Simulation summary

* Si on C's site near the interface of SiO2 on 4H-SiC(11-20), 0.5 Å into the 4H-SiC from interface 1, at a site bonded to 4 Si: r2SCAN (remark: one site in one model; includes a wider rearrangement of the stack; involves a charge that breaks a bond of the interface's own; the same calculation in HSE06 missed its lab check) E_t − E_v (0/-2), 4H-SiC 2.43 eV
* C_i near the Al2O3/4H-SiC(0001) interface, 4.0 Å into a-Al2O3 from interface 2 (C-face 4H-SiC(000-1)/Al2O3), coordinated by 1 Al and 2 O in charge state +2, by 5 Al in charge state -4: r2SCAN (remark: one site in one model; a metastable level in HSE06; includes a wider rearrangement of the stack; not converged with the cell's size; the same calculation in HSE06 missed its lab check) E_t − E_v (+1/0), 4H-SiC 0.11 eV